With HISS, we obtain for a tellurium-on-oxygen substitution in wurtzite zinc oxide (space group P6₃mc, #186) (total spin moment of 0 μB in the +2 charge state and 1 μB in the +1 charge state) (remark: a lower electronic state was found; such values missed their lab check) a vertical emission energy if radiative (electron capture at charge +2) of 0.10 eV and a vertical photoionization energy (hole release from charge +2) of 3.36 eV.
Calculations on H loss from SiH₃CH₃* to give SiH₂CH₃* and H* on the Si-terminated (112) facet of tetragonal-phase MoSi₂ already carrying 12.1 O adatoms per nm² (lateral cell area: 1.24 nm²) with harmonic transition-state theory on r2SCAN+rVV10//rev-vdW-DF2 (remark: the same calculation in rev-vdW-DF2 missed its lab check on clean surfaces' barriers; the surface itself rearranges; the layer has a lower arrangement that the search missed; may include a further rebuilding of the surface) yield a log10 of the forward rate constant in s⁻¹ (200 °C) of -3.1, a log10 of the forward rate constant in s⁻¹ (300 °C) of -0.4, a log10 of the forward rate constant in s⁻¹ (400 °C) of 1.6 and a log10 of the backward rate constant in s⁻¹ (300 °C, per site at unit coverages) of -1.2.
With HSE06 ΔSCF on r2SCAN geometries, we obtain for the zirconium–beryllium complex (Zr_Al–Be_Al) in w-aluminum nitride (charge 0, atom: N with 1 Be at 1.84 Å, 2 Al at 1.87 Å and 1 Zr at 2.01 Å, 1.8 Å from the defect) (remark: such values missed their lab check) a core-level N 1s binding-energy shift (relative to the perfect crystal) of -0.39 eV.
Calculations on an O atom (bonded to 1 In, 1 Ga and 1 Zn; 2.82 Å from the defect) at an O vacancy (charge 0; the missing O was bonded to 1 In, 1 Ga and 1 Zn; nearest metals In at 1.3 Å, Ga at 1.7 Å, Zn at 3.2 Å, In at 3.4 Å and Zn at 3.5 Å) in amorphous In-Ga-Zn-O (In:Ga:Zn = 1:2:1) with r2SCAN (remark: such values missed their lab check; a learned potential made the glass; includes a lasting rearrangement of the glass) yield a quadrupole coupling C_Q of ¹⁷O of 5.79 MHz and a field-gradient asymmetry η of 0.34.
With binary-encounter-Bethe (BEB) theory on Hartree-Fock orbitals with an ωB97M-V threshold, we obtain for gaseous CoMe(CO)2 (name: dicarbonyl(methyl)cobalt) (remark: not checked against measurements; its ionization threshold is unsure) a total electron-impact ionization cross section at 10 eV of 0.323 Å², a total electron-impact ionization cross section at 12 eV of 0.752 Å² and a total electron-impact ionization cross section at 15 eV of 1.51 Å².
With rev-vdW-DF2, we obtain for the reaction Si3H8* → SiH3SiH2* + SiH3* on Co/Si-terminated CoSi(100) precovered with 1.9 (EtCp) per nm² (lateral cell area: 1.56 nm²) a Si-Si distance in the transition state (breaking bond) of 3.46 Å, a magnitude of the transition state's imaginary frequency (rigid slab) of 127 cm-1, a net Bader charge on the adsorbate in the transition state of -0.03 e and a zero-point correction to the forward barrier of -0.01 eV.
Calculations on Rh(CF₃C(O)CC(CF₃)O)(CO)₂* → Rh(CO)₂* + CF₃C(O)CC(CF₃)O* on Rh(211) with RPBE//rev-vdW-DF2 (remark: the barrier may be too low, as DFT didn't follow the whole path) yield an activation barrier from the adsorbed reactant of 1.07 eV.
Calculations on the vapor-phase oxidative addition (OA) step Mo(C₆H₆)(CO)₂ + HCl → MoH(C₆H₆)Cl(CO)₂ with PW6B95-D3(BJ)//ωB97X-D3(BJ) (remark: the same calculation in ωB97M-V missed its lab check on activation energies; part of the path wasn't followed, so the barrier may be higher) yield a transition-state enthalpy at 298 K (relative to the separated reactants, singlet path) of -59.2 kJ/mol.
Calculations on a C atom (in a molecule with no bond to the surface; bonded to O and 2 C; one of 4 alike) of intact adsorbed Pd(acac)2 on α-cristobalite SiO2(101) with 4.9 single silanols per nm² (coverage 0.61 per nm²) with PBEsol ΔSCF on r2SCAN+rVV10 geometries (remark: not checked against measurements) yield a core-level C 1s binding-energy shift (relative to C bonded to O and 2 C in gaseous Pd(acac)2) of 0.58 eV.
With r2SCAN+rVV10, we obtain for the band of the umbrella of CH3 bonded to Si (2 modes per cell) at the reacting site after the step SiMe2(NMe2)2 → SiMe2(NMe2)* + NMe2* on adsorbate-free (0001) surface of the α polymorph of Al₂O₃ (A_cell = 1.4 nm²) (remark: such values missed their lab check in r2SCAN+rVV10; other bonds also changed, which the equation doesn't show; the product may have lower forms) a harmonic wavenumber (intensity-weighted mean) of 1282 cm-1 and a harmonic wavenumber with D in place of H of 1013 cm-1.
With PBEsol ΔSCF on r2SCAN+rVV10 geometries, we obtain for a surface Ir atom (bonded to O and 9 Ir, and to Cr of the adsorbate; 1.2 Å below the adsorbate-free surface's top heavy atom; one of 2 alike) beside reacted Cr(CO)6 (split into C4CrO4 (on Ir), CO2 (with O from the slab, with no bond to the surface) and CO (on Ir)) on Ir(111)-(2×2) with 0.25 ML of O in fcc sites (areal coverage of 0.98 per square nanometer) (remark: its lab check passed, but had no case like this; other products may be lower) a core-level Ir 4f7/2 binding energy (from the Fermi level, calibrated to one measured line) of 60.60 eV and a core-level Ir 4f7/2 binding-energy shift (relative to the substrate's own line) of -0.21 eV.
Calculations on the vapor-phase oxidative addition (OA) step RhCl(CO)₂ + HF → RhHClF(CO)₂ with ωB97X-D3(BJ) yield a F-H distance (broken bond, in the product) of 2.61 Å, a F-H Mayer bond order (broken bond, in the product) of 0.00, a Rh-F distance (new bond in the product) of 1.92 Å, a Rh-F Mayer bond order (new bond in the product) of 0.67, a Rh-H distance (new bond in the product) of 1.49 Å and a Rh-H Mayer bond order (new bond in the product) of 0.94.
With r2SCAN+rVV10, we obtain for the etch step (*Ge)2GeF2 + Cl2(g) → (*Ge)GeClF2 + *GeCl (Cl2 breaking the Ge-Ge back bond; once the site has reacted with 1 F2) on Ge(111) with a full layer of F, one on each top Ge atom (A = 1.25 nm² per surface cell) (remark: not checked against measurements; an adsorbed atom starts beneath the surface) an adsorption energy before reaction (negative if bound) of -0.26 eV and a reaction energy (from the separated reactants to the product, at the best site found) of -1.87 eV.
With r2SCAN, we obtain for a nickel-on-boron substitution in hafnium diboride (HfB₂) (space group P6/mmm, #191) (remark: not checked against measurements; may not be converged with the cell's size) a solution energy (against bulk Ni and bulk B) of 1.80 eV.
With rev-vdW-DF2//r2SCAN+rVV10, we obtain for ClF₃ on hydroxylated β-Ga₂O₃(010) with 5.8 μ1-OH and 5.8 bridging OH per nm² (molecular adsorption, coverage 0.73 nm⁻²) (remark: not checked against measurements; partly dissociated, with a bond stretched by over 18%; at best metastable, as a reacted form is lower in r2SCAN+rVV10) an adsorption energy (negative if bound) of -1.13 eV.
Calculations on GaN (P63mc) with Sc on 6.25% of the Ga sites (2.7×10²¹ cm⁻³) (periodic array of neutral dopants, at the undoped r2SCAN lattice, no spin-orbit coupling) with LAK on r2SCAN geometries (remark: the same calculation in HSE06 missed its lab check) yield a calculated change in the band gap on doping (between the host-like band edges) of 0.202 eV.